AgPt3Au2 (C2), (100) facet, 9.3 Å thick film
functional: r2SCAN+rVV10
workfunction: 5.5 eV

BeFeNiSi (F-43m), (110) surface, 9.5 Å film
functional: GGA-PBE
remark: doubtful
workfunction: 4.9 eV

TiNiGe (Pnma), (100) surface, 12.3 Å film
functional: GGA-PBEsol
workfunction: 3.0 eV

Heusler LuCu2In, (110) facet, 7.0 Å thick film
functional: GGA-PBE
workfunction: 3.9 eV

Pd, (111)-oriented film, thickness ~11 Å, Au replacing the outermost Pd atoms
functional: GGA-PBEsol
workfunction: 5.3 eV

TiTaSi4 (F222), (110) facet, 6.2 Å thick film
functional: GGA-PBE
workfunction: 4.0 eV

B11 TiCu, (100) facet, 7.8 Å thick film
functional: GGA-PBEsol
workfunction: 3.6 eV

Au3AgIn (P3m1), (11-20) facet, 6.9 Å thick film
functional: GGA-PBEsol
workfunction: 4.7 eV

TiRh (P-6m2), (11-20) facet, 8.6 Å thick film
functional: GGA-PBE
workfunction: 3.9 eV

Si2CGe (P3m1), (11-20) facet, 8.5 Å thick film
functional: GGA-PBE
workfunction: 4.3 eV

Ni2GeSi (P21/m), (001) surface, 17.0 Å film
functional: GGA-PBE
workfunction: 4.4 eV

FeNi2 (I4/mmm), (110) facet, 7.1 Å thick film
functional: AM05
workfunction: 4.4 eV